amorphous HfO2 with 6.7 OH per nm², reaction MoCl5 → MoCl4* + Cl*, 1.19 nm² cell, gas at 10 Pa by transition-state theory on HSE06-D3(BJ)//r2SCAN+rVV10 (remark: r2SCAN+rVV10 missed its lab check on sticking probabilities; includes a rearrangement of the surface; one patch of a glass that a learned potential made; other bonds change too) -> Arrhenius activation energy of the reaction from the adsorbed state (250 °C) 0.20 eV, log10 of the rate constant of the reaction from the adsorbed state in s⁻¹ (250 °C) 10.1
the aqueous equilibrium [ZnCl(H2O)5]⁺ + Cl⁻ ⇌ [ZnCl2(H2O)2] + 3 H2O by ωB97M-V/SMD//B3LYP-D4 with 12 explicit outer waters plus a DLPNO-CCSD(T) correction found without them (remark: the same calculation in ωB97M-V/SMD missed its lab check; the method's mean absolute error on like measurements is 2.3 log units) -> log10 of the binding constant at 25 °C 4.5
reaction Al(O)H(g) → AlH(g) + O(g) by CCSD(T)//ωB97X-D3(BJ) (remark: not checked against measurements) -> bond dissociation energy at 0 K 5.21 eV
dissociative electron attachment to gas-phase GeF(NH$_2$)$_3$ yielding F⁻ and Ge(NH$_2$)$_3$ by ωB97M-V//ωB97X-D3(BJ) (remark: not checked against measurements) -> thermochemical threshold energy at 0 K 2.27 eV
free-standing rutile (P42/mnm) TiO$_2$(100) slab with 6 cation layers, 2×2 cell, with 1 H2O taken up on each face per 54 Å² cell by one-shot HSE06 on r2SCAN+rVV10 orbitals and geometries (remark: this method missed its lab check; sensitive to the arrangement of H; the k-mesh can miss a band edge) -> ionisation energy (from the bulk band edge, mean of both faces) 8.08 eV
a single Pt adatom at an A step (with a square microfacet) of Pt(111) by PBEsol -> distance to the nearest Pt atom (at the step's foot) 2.59 Å, Bader charge (at the step's foot) -0.04 e, magnitude of its Hirshfeld spin moment (at the step's foot) 0.00 μB
isolated system of one neutral yttrium atom and one neutral cadmium atom, lowest electronic state found, head-on collision, by centre-of-mass energy by scalar-relativistic LDA (remark: not checked against measurements) -> distance of closest approach (at 1000 eV) 0.686 Å, distance of closest approach (at 3000 eV) 0.4834 Å
the gas-phase ion-pair formation e⁻ + Ru(PhEt)(chd) → Ru(chd)⁻ + PhEt⁺ + e⁻, PhEt: ethylbenzene, chd: 1,3-cyclohexadiene by B2GP-PLYP-D3(BJ)//ωB97X-D3(BJ) (remark: not checked against measurements) -> thermochemical threshold energy at 0 K 11.92 eV
Cr(CO)6 adsorbed on Ir(111), with a quarter layer of O in fcc hollows (2×2), coverage 0.98 per nm², intact by r2SCAN+rVV10 (remark: not checked against measurements; at best metastable, as a reacted form is lower in r2SCAN+rVV10) -> adsorption energy (negative if bound) -0.78 eV
otherwise clean Ge(001)-2×1, with one C atom as the first atom's partner in its dimer, reaction H* + H* → H2(g) (recombinative desorption) at neighbouring atoms of two dimers in one row (Ge-H and Ge-H), 2.56 nm² cell by HSE06-D3(BJ)//r2SCAN+rVV10 (remark: r2SCAN+rVV10 missed its lab check on barriers; a spin crossing wasn't calculated) -> activation barrier 1.75 eV
nickel monoaluminide (space group Pm-3m, #221), substitutional Co on the Ni site by optB86b-vdW on r2SCAN geometries -> magnetic moment of Co 0.0 μB
clean (110) surface of tungsten, reaction HfCl4 → HfCl3* + Cl* at a full inhibitor layer of 1,3-diisopropylimidazol-2-ylidene (bound by IiPr → C9H15N2* + ½ H2; 1.3 per nm²), less one molecule per cell,, 1.48 nm² cell by r2SCAN+rVV10 (remark: not checked against measurements; from a constrained structure, not a true saddle) -> transition-state energy (relative to the separated reactants) -2.80 eV, activation barrier (from the adsorbed state) 0.47 eV, shift of the transition-state energy by the inhibitor (inhibited less uninhibited surface, each at its best site) 0.22 eV
interstitial oxygen in amorphous indium gallium zinc oxide (In:Ga:Zn = 4:1:1) by HSE06 (remark: a learned potential made the glass; not checked against measurements, and a related check on crystals missed) -> standard deviation over sites of the transition level (0/-2) 0.25 eV, standard deviation over sites of the transition level above valence band (0/-2) 0.23 eV
amorphous InGaZnO$_4$ cooled from the melt at 270 K/ps, O atom (bonded to 2 In, 1 Ga and 1 Zn; to 1 In, 1 Ga and 1 Zn without the defect; 3.36 Å from the defect) at interstitial H (charge -1; as a hydroxyl; nearest metals Zn at 2.6 Å, In at 2.6 Å, In at 2.7 Å, Ga at 3.0 Å and In at 3.4 Å) by r²SCAN (remark: such values missed their lab check; a learned potential made the glass; metals trap two of the electrons, and in HSE06 such forms are almost never as stable as charge +1) -> quadrupole coupling C_Q of ¹⁷O 1.19 MHz, field-gradient asymmetry η 0.87
cyclo[CCCH(O)CHCHCH]* + O* → cyclo[CCCCH(O)CHCH]* + OH* on Mo(321) by rev-vdW-DF2 -> C-H distance in the transition state (breaking bond) 1.40 Å, H-O distance in the transition state (forming bond) 1.23 Å, magnitude of the transition state's imaginary frequency (rigid slab) 1338 cm-1, net Bader charge on the adsorbate in the transition state -3.29 e, zero-point correction to the forward barrier -0.16 eV
zinc-blende GaAs (space group F-43m), P on Ga's site, charge +1, spin 1/2, about C3v symmetry, nucleus: As with 4 Ga at 2.45 to 2.47 Å, 4.0 Å from the atom with the most spin, mean of 3 alike by PBEsol on HSE06 geometries (remark: rough, as it's sensitive to the k-mesh; the isotropic part lacks core polarization; in a test radical the isotropic part was over 25% off the all-electron value) -> isotropic ⁷⁵As hyperfine coupling a 8.16 MHz, axial ⁷⁵As hyperfine coupling b (A∥ = a + 2b) 2.42 MHz